wurtzite AlN [P63mc], Ge on Al's site next to a vacancy of N, net spin 1 μB at charge +1 and 0 μB at charge 0 by HSE06 (remark: such values missed their lab check) => relaxation energy (charge +1, from the geometry of charge 0) 0.79 eV, Huang Rhys factor (charge +1, from the geometry of charge 0) 16, effective phonon energy (charge +1, along the +1/0 configuration coordinate) 41 meV, relaxation energy (charge 0, from the geometry of charge +1) 0.82 eV, Huang Rhys factor (charge 0, from the geometry of charge +1) 16, effective phonon energy (charge 0, along the +1/0 configuration coordinate) 45 meV
4H-silicon carbide, magnesium substituting for silicon neighboring magnesium substituting for silicon (Mg_Si–Mg_Si), Si h site and Si k site, spin polarization 3 μB at q=-1, 2 μB at q=-2, metastable atomic arrangement at q=-2 by HSE06 (remark: the spin is unsure; the pair isn't bound at some charges; such values missed their lab check) => relaxation energy (charge -1, from the geometry of charge -2) 0.33 eV, Huang Rhys factor (charge -1, from the geometry of charge -2) 4.7, effective phonon energy (charge -1, along the -1/-2 configuration coordinate) 60 meV, relaxation energy (charge -2, from the geometry of charge -1) 0.39 eV, Huang Rhys factor (charge -2, from the geometry of charge -1) 5.2, effective phonon energy (charge -2, along the -1/-2 configuration coordinate) 68 meV
2H-WSe2 [P63/mmc], N on Se's site, net spin 1 μB at charge 0 and 0 μB at charge -1 by DD-r2SCAN (remark: such values missed their lab check) => relaxation energy (charge 0, from the geometry of charge -1) 0.02 eV, Huang Rhys factor (charge 0, from the geometry of charge -1) 1.3, effective phonon energy (charge 0, along the 0/-1 configuration coordinate) 19 meV, relaxation energy (charge -1, from the geometry of charge 0) 0.03 eV, Huang Rhys factor (charge -1, from the geometry of charge 0) 1.3, effective phonon energy (charge -1, along the 0/-1 configuration coordinate) 19 meV
alpha-quartz silica, missing oxygen atom neighboring the hydrogen interstitial (V_O–H_i), N↑ − N↓ equivalent to 0 μB at q = +3 and 1 μB at q = +2 by r2SCAN (remark: one charge is never the lowest (negative U); the pair isn't bound at some charges; an unsure charge correction; such values missed their lab check) => relaxation energy (charge +3, from the geometry of charge +2) 1.99 eV, Huang Rhys factor (charge +3, from the geometry of charge +2) 62, effective phonon energy (charge +3, along the +3/+2 configuration coordinate) 28 meV, effective phonon energy (charge +2, along the +3/+2 configuration coordinate) 35 meV
ZnTe (zinc telluride) [No. 216], scandium substituting for zinc (Sc_Zn), N↑ − N↓ equivalent to 0 μB at q = +1 and 1 μB at q = 0 by DD-r2SCAN (remark: such values missed their lab check) => relaxation energy (charge +1, from the geometry of charge 0) 0.18 eV, Huang Rhys factor (charge +1, from the geometry of charge 0) 10, effective phonon energy (charge +1, along the +1/0 configuration coordinate) 16 meV, relaxation energy (charge 0, from the geometry of charge +1) 0.18 eV, Huang Rhys factor (charge 0, from the geometry of charge +1) 10, effective phonon energy (charge 0, along the +1/0 configuration coordinate) 16 meV
zinc-blende GaP [F-43m], interstitial Ga, net spin 0 μB at charge +3 and 1 μB at charge +2 by HISS (remark: such values missed their lab check) => relaxation energy (charge +3, from the geometry of charge +2) 0.16 eV, Huang Rhys factor (charge +3, from the geometry of charge +2) 5.0, effective phonon energy (charge +3, along the +3/+2 configuration coordinate) 30 meV, relaxation energy (charge +2, from the geometry of charge +3) 0.16 eV, Huang Rhys factor (charge +2, from the geometry of charge +3) 4.7, effective phonon energy (charge +2, along the +3/+2 configuration coordinate) 31 meV
hexagonal La2O3 [P-3m1], Ge on La's site, net spin 0 μB at charge -1 and 1 μB at charge -2 by r2SCAN (remark: one charge is never the lowest (negative U); such values missed their lab check) => relaxation energy (charge -1, from the geometry of charge -2) 1.89 eV
rutile (titanium dioxide), copper substituting for titanium (Cu_Ti), total magnetic moment 5 μB for q = +2 and 4 μB for q = +1, metastable configuration at q = +1 by DD-r2SCAN (remark: the same atoms are lower as another defect; depends on the cell's size; from an extrapolated curve; such values missed their lab check) => relaxation energy (charge +2, from the geometry of charge +1) 1.04 eV, Huang Rhys factor (charge +2, from the geometry of charge +1) 31
β-silicon nitride [No. 176], aluminum substituting for silicon neighboring the hydrogen interstitial (Al_Si–H_i), N↑ − N↓ equivalent to 1 μB at q = -1 and 0 μB at q = -2 by HSE06 (remark: one charge is never the lowest (negative U); it has rearranged away from the named sites; the pair isn't bound at some charges; such values missed their lab check) => relaxation energy (charge -1, from the geometry of charge -2) 2.04 eV, relaxation energy (charge -2, from the geometry of charge -1) 1.74 eV
m-zirconia, nitrogen substituting for oxygen (N_O), at the O site with 3 Zr neighbors (average distance 2.09 Å), spin moment 1 μB in the 0 charge state and 0 μB in the -1 charge state, with the -1 charge state in a metastable structure by DD-r2SCAN (remark: one charge is never the lowest (negative U); such values missed their lab check) => relaxation energy (charge 0, from the geometry of charge -1) 1.19 eV, Huang Rhys factor (charge 0, from the geometry of charge -1) 26, effective phonon energy (charge 0, along the 0/-1 configuration coordinate) 40 meV, relaxation energy (charge -1, from the geometry of charge 0) 1.19 eV, Huang Rhys factor (charge -1, from the geometry of charge 0) 25, effective phonon energy (charge -1, along the 0/-1 configuration coordinate) 42 meV
alpha-Al2O3 [R-3c], vacancy of O next to a vacancy of O, net spin 1 μB at charge -1 and 0 μB at charge -2 by r2SCAN (remark: such values missed their lab check) => relaxation energy (charge -1, from the geometry of charge -2) 1.14 eV, Huang Rhys factor (charge -1, from the geometry of charge -2) 24, effective phonon energy (charge -1, along the -1/-2 configuration coordinate) 36 meV, relaxation energy (charge -2, from the geometry of charge -1) 1.09 eV, Huang Rhys factor (charge -2, from the geometry of charge -1) 21, effective phonon energy (charge -2, along the -1/-2 configuration coordinate) 40 meV
InGaZnO4 (IGZO) [No. 10], aluminum substituting for zinc neighboring an oxygen self-interstitial (Al_Zn–O_i), no cation disorder, net spin moment per supercell 1 μB in charge state 0 and 0 μB in charge state -1 by HSE06 (remark: one charge is never the lowest (negative U); such values missed their lab check) => relaxation energy (charge 0, from the geometry of charge -1) 1.31 eV, Huang Rhys factor (charge 0, from the geometry of charge -1) 42, effective phonon energy (charge 0, along the 0/-1 configuration coordinate) 27 meV, relaxation energy (charge -1, from the geometry of charge 0) 1.82 eV, Huang Rhys factor (charge -1, from the geometry of charge 0) 57, effective phonon energy (charge -1, along the 0/-1 configuration coordinate) 29 meV
cubic Y2O3 [Ia-3], Sb on Y's site, on the Y site with 6 O neighbours at a mean 2.28 Å, net spin 0 μB at charge -2 and 1 μB at charge -3 by HISS (remark: it has rearranged away from the named sites; one charge is never the lowest (negative U); from an extrapolated curve; such values missed their lab check) => relaxation energy (charge -3, from the geometry of charge -2) 2.00 eV
HfZrO4 (HZO) [No. 7], gold substituting for hafnium (Au_Hf), N↑ − N↓ equivalent to 0 μB at q = -1 and 1 μB at q = -2 by HISS (remark: such values missed their lab check) => relaxation energy (charge -1, from the geometry of charge -2) 1.43 eV, Huang Rhys factor (charge -1, from the geometry of charge -2) 26, effective phonon energy (charge -1, along the -1/-2 configuration coordinate) 50 meV, relaxation energy (charge -2, from the geometry of charge -1) 1.51 eV, Huang Rhys factor (charge -2, from the geometry of charge -1) 31, effective phonon energy (charge -2, along the -1/-2 configuration coordinate) 45 meV
tetragonal SrTiO3 [I4/mcm], Ni on Ti's site, net spin 0 μB at charge 0 and 1 μB at charge -1 by DD-r2SCAN (remark: one charge is never the lowest (negative U); depends on the cell's size; may include a distortion of the host itself; such values missed their lab check) => relaxation energy (charge 0, from the geometry of charge -1) 1.14 eV, Huang Rhys factor (charge 0, from the geometry of charge -1) 32, effective phonon energy (charge 0, along the 0/-1 configuration coordinate) 30 meV, relaxation energy (charge -1, from the geometry of charge 0) 1.28 eV, Huang Rhys factor (charge -1, from the geometry of charge 0) 32, effective phonon energy (charge -1, along the 0/-1 configuration coordinate) 34 meV
zinc-blende SiGe [F-43m], Ag on Si's site, an ordered alloy, net spin 2 μB at charge -1 and 1 μB at charge -2 by HISS (remark: the spin is unsure; such values missed their lab check) => relaxation energy (charge -1, from the geometry of charge -2) 0.12 eV, Huang Rhys factor (charge -1, from the geometry of charge -2) 8.0, effective phonon energy (charge -1, along the -1/-2 configuration coordinate) 16 meV, relaxation energy (charge -2, from the geometry of charge -1) 0.13 eV, Huang Rhys factor (charge -2, from the geometry of charge -1) 7.9, effective phonon energy (charge -2, along the -1/-2 configuration coordinate) 16 meV